First-principles data

Calculations on lead on the indium site in ordered Sc0.75In0.25N (P4/mmm) (1 out of 4) with MACE-MPA-0 (machine-learned potential) yield a substitution energy E_sub of 2.08 eV.
Calculations on AlGa2InPN3 (Pm) with DFT (PBEsol) yield a mean separation ⟨d⟩ between nitrogen and its 4 closest neighbors of 2.041 angstrom and a mean separation ⟨d⟩ between phosphorus and its 4 closest neighbors of 2.321 angstrom.